First-principles data

tetragonal PtPd2Cu (space group #123)
functional: GGA-PBEsol
bulk modulus: 216 GPa

FeCuC5N6O (space group I4mm)
functional: HSE
theoretical band gap: 3.91 eV

tetragonal K2LiScBr6 (space group #87)
functional: r2SCAN+rVV10
median energy of the optical transitions: 8.484 eV

tetragonal MnFe3Co (space group #107)
functional: GGA-PBEsol
formation energy: 0.03 eV per atom

monoclinic C6H4BCl3N2S (space group #12)
functional: r2SCAN+D3(BJ)
density: 1.772 g/cm³
mean distance to the nearest neighbour: 1.338 Å
lattice constant a: 14.85 Å
lattice constant b: 7.151 Å
lattice constant c: 9.912 Å
β of the conventional cell: 115.5 °

cubic TaAs (space group #225)
functional: optB88-vdW
elastic constant C44: 15.69 GPa
Poisson's ratio (Hill average): 0.360

trigonal Mg2BeCd3Te6 (space group #156), ε_biax = -1.5% in the (0001) plane
functional: PET-MAD-S 1.6 (machine-learned potential)
volume: 32.0 Å³ per atom

tetragonal CaMgGe2P4 (space group #82), constrained to the CaMgSi2P4 lattice
functional: r²SCAN
hole mass (harmonic mean over directions): 0.503 m_e

tetragonal AgNaAl2Te4 (space group #82)
functional: PET-OMat-S (machine-learned potential)
bulk modulus: 33 GPa

monoclinic Ag2CdSnSe2Te2 (space group #5)
functional: r²SCAN
volume: 30.9 Å³ per atom

rhombohedral NaScSn2O6 (space group #146)
functional: SevenNet-l3i5+D3(BJ) (machine-learned potential)
volume: 12.2 Å³ per atom

tetragonal LaFeSi (space group #129), ε_biax = +1.5% in the (100) plane
functional: MN15-L
theoretical band gap: 0.00 eV

TiCu2Al (space group P4/mmm)
functional: LDA
density of states within about 0.2 eV of the Fermi level: 0.855 states/eV per atom
mean Fermi velocity: 3.863 10⁵ m/s
largest spin moment on one atom: 0.000 μB

tetragonal Cu3AsS4 (space group #121), under 6 GPa
functional: GGA-PBEsol
reflectance at 589 nm: 31.58 %
refractive index at 589 nm: 3.369
extinction coefficient at 589 nm: 0.780
refractive index at 193 nm: 2.285
extinction coefficient at 193 nm: 1.540
experimental value: Cu3AsS4 (enargite, Pmn21) at ambient pressure: refractive index = 3.14 (greatest principal value)

CaY2Au2AgIn3 (space group Ima2)
functional: BEEF-vdW
remark: doubtful: it includes the strain energy of another functional's geometry
formation energy: -0.58 eV per atom

hexagonal perovskite BaNiO3, biaxially strained by +2% in the (11-20) plane, cell otherwise fixed
functional: HSE
theoretical smallest direct gap: 3.251 eV
energy relative to the unstrained cell: 7.465 meV/atom
mean in-plane stress, positive in tension: 4.636 GPa